Compound & Symmetry & Case & Theory & Result \\
\hline
Au4Al & Cmmm & (010) surface plane, 14.6 Å film & MS-B86bl & mean density of states in a window of roughly ±0.2 eV centred on EF 0.352 states/eV per atom \\
Ta5WRu4 & P4/mmm & - & r2SCAN meta-GGA & mean density of states in a window of roughly ±0.2 eV centred on EF 0.953 states/eV per atom \\
Ta2Ru & I4/mmm & (001) surface plane, 19.3 Å film & HISS+SOC & mean density of states in a window of roughly ±0.2 eV centred on EF 0.636 states/eV per atom \\
YCuP & - & (11-20) film, about 8 Å thick (on the ordered crystal's own axes) & TASK & mean density of states in a window of roughly ±0.2 eV centred on EF 0.557 states/eV per atom \\
C14 CeOs2 & P63/mmc & (10-10) surface plane, 4.6 Å film & r2SCAN meta-GGA & mean density of states in a window of roughly ±0.2 eV centred on EF 2.349 states/eV per atom \\
Cr2PdTe6 & P-31m & sheet, 1 layer & r2SCAN meta-GGA & mean density of states in a window of roughly ±0.2 eV centred on EF 0.290 states/eV per atom; electron spin polarization in an energy window around EF 28.74 %; largest single-site spin moment (m_max) 3.063 μB \\
Ru2Co & P-6m2 & - & BLYP & mean density of states in a window of roughly ±0.2 eV centred on EF 1.025 states/eV per atom; electron spin polarization in an energy window around EF -7.74 %; largest single-site spin moment (m_max) 1.084 μB \\
CoNi5Zn6 & Cmmm & (010) surface, 5.8 Å film & r2SCAN meta-GGA & mean density of states in a window of roughly ±0.2 eV centred on EF 0.514 states/eV per atom \\
Pd3AgCu2 & P-3m1 & (10-10) surface plane, 9.4 Å film & r2SCAN meta-GGA & mean density of states in a window of roughly ±0.2 eV centred on EF 0.533 states/eV per atom \\
Sc2CoSi2 & P4/mbm & (100) surface, 12.2 Å film & DFT (PBEsol) & mean density of states in a window of roughly ±0.2 eV centred on EF 0.757 states/eV per atom \\
LaRuIrGa2 & I-4m2 & (100) surface, 6.5 Å film & DFT (PBEsol) & mean density of states in a window of roughly ±0.2 eV centred on EF 0.709 states/eV per atom \\
HfGeTe & - & (100) film, about 10 Å thick & HSE06 hybrid DFT & mean density of states in a window of roughly ±0.2 eV centred on EF 0.215 states/eV per atom \\